According to DFT (LDA), In6GaAlN8 [P3m1] (+3% biaxial strain in the (0001) plane, other dimensions held) has a mean biaxial stress (tension positive) of 9.860 GPa.

According to DFT-PBE, Ba2ZrTiO6 [P4/mmm] (+2% biaxial strain in the (110) plane, other dimensions held) has a mean biaxial stress (tension positive) of 6.700 GPa.

At the DFT (LDA) level, RuNi [R-3m] (+1.6% biaxial strain in the (0001) plane) (remark: doubtful) shows a mean biaxial stress (tension positive) of 9.507 GPa.

According to DFT-PBEsol, SiGe [P3m1] (+3% biaxial strain in the (11-20) plane, other dimensions held) has a mean biaxial stress (tension positive) of 5.314 GPa.

At the DFT-PBEsol level, SnGe3Si2N8 [Pm] (+1.6% biaxial strain in the (001) plane, other dimensions held) shows a mean biaxial stress (tension positive) of 5.524 GPa.

According to DFT-r2SCAN, CaLaAuSi3 [Amm2] (-1.5% biaxial strain in the (001) plane) has a mean biaxial stress (tension positive) of -2.305 GPa.

According to DFT (LDA), MgZn2O3 [Cm] (+1.6% biaxial strain in the (001) plane, other dimensions held) has a mean biaxial stress (tension positive) of 5.195 GPa.

At the DFT-PBE level, CuNbO3 [R-3c] (+2% biaxial strain in the (0001) plane, other dimensions held) (remark: doubtful) shows a mean biaxial stress (tension positive) of 9.063 GPa.